DFT results

Within DFT-PBEsol, the band of the rock of CH3 bonded to Si (mixed with the rock of CH3 bonded to Ga; 2 modes per cell) at the reacting site after the step Ga(CH3)3(g) → Ga(CH3)2* + CH3* (at two bonded surface atoms (bare Si and bare Si)) on Si(110) slab with H atoms on the remaining surface sites (1.3 nm² supercell) (remark: not checked against measurements; the product may have lower forms; rough, from few k-points) is found to have an infrared intensity (per cell, summed over both in-plane directions) of 200 km/mol.
An O atom (bonded to 3 Ga; 2.57 Å from the defect) at an O vacancy (charge +2; the missing O was bonded to 3 Ga; nearest metals Ga at 2.3 Å, Ga at 2.3 Å, Ga at 2.5 Å, Ga at 3.1 Å and Ga at 3.1 Å) in amorphous-phase Ga2O3 was studied in LAK on r2SCAN geometries (remark: such values missed their lab check; a learned potential made the glass), where its quadrupole coupling C_Q of ¹⁷O equals 5.87 MHz.
Within DD-PBE0 on HSE06 geometries, the nitrogen-zirconium pair (N(O)–Zr(Al)) in α-aluminum oxide (R-3c) (charge -1, spin 1/2, about C1 symmetry, nucleus: Al with 6 O at 1.80 to 2.02 Å, 3.21 Å from the atom with the most spin) is found to have a quadrupole coupling eQVzz/h of ²⁷Al of -4.81 MHz and a net spin on the atom (in its Voronoi cell) of 0.007 electrons.
Within harmonic transition-state theory on r2SCAN+rVV10//rev-vdW-DF2, the reaction MoI* → Mo* + I* on Si-terminated Mo3Si(110) precovered with 11.8 Si per nm² (1.35 nm² surface supercell) (remark: the same calculation in rev-vdW-DF2 missed its lab check on clean surfaces' barriers; the surface itself rearranges; the barrier may be too high, as the path starts above the reactants' lowest state) is found to have a log10 of the forward rate constant in s⁻¹ (200 °C) of 5.9, a log10 of the forward rate constant in s⁻¹ (300 °C) of 7.0, a log10 of the forward rate constant in s⁻¹ (400 °C) of 7.8 and a log10 of the backward rate constant in s⁻¹ (300 °C, per site at unit coverages) of 9.5.
Within DFT-r2SCAN, a Ga atom (bonded to 4 O; 3.03 Å from the defect) at an O vacancy holding two H (charge +2; as one H on metal and a hydroxyl; the missing O was bonded to 1 In and 2 Ga; nearest metals Ga at 1.8 Å, Ga at 1.9 Å, In at 2.3 Å, Ga at 3.1 Å and Ga at 3.3 Å) in amorphous InGaO_x (In/Ga = 1/5) (remark: such values missed their lab check; a learned potential made the glass; the sign means little, as η is near 1) is found to have a quadrupole coupling C_Q of ⁷¹Ga of -18.3 MHz and a field-gradient asymmetry η of 0.95.
Within r2SCAN+rVV10//rev-vdW-DF2, the reaction NiCp2(g) + 25 O3(g) → Ni(s) + 10 CO2(g) + 25 O2(g) + 5 H2O(g) (remark: this method missed its lab check, putting depositions too far uphill) is found to have an electronic reaction energy of -98.04 eV, a reaction free energy with each gas at 1 bar (200 °C) of -107.09 eV, a reaction free energy with each gas at 1 bar (300 °C) of -109.09 eV and a reaction free energy with each gas at 1 bar (400 °C) of -111.03 eV.
Within r2SCAN+rVV10, AlN(0001), with three F for every four top Al atoms, after replacing 3.0 N per nm² by 3 F each (1.00 nm² cell) (remark: a rebuilt layer, which a real surface needn't reach; the polar slab has an unscreened field) is found to have a highest occupied level of the slab's upper half (relative to vacuum) of -8.38 eV and a lowest unoccupied level of the slab's upper half (relative to vacuum) of -3.57 eV.
Within PBE0-D3(BJ)/SMD//B3LYP-D4, the aqueous cleavage of the Si-N bond of Si(OPO(OH)2)(OH)2-NHSiH3 (a cluster model of nitride in phosphoric acid) by HO2⁻ (keeping its O-O bond) (3 added explicit waters, c(etchant) = 1 mol/L, along the associative path) (remark: this method missed its lab check; ωB97M-V's Si-N barriers are far below those from measured etch rates) is found to have a Gibbs energy barrier at 25 °C (largest rise from the reactants or any minimum reached first) of 57.7 kJ/mol and a log10 of the Eyring rate per bond in s⁻¹ (25 °C, 1 mol/L of etchant) of 2.7.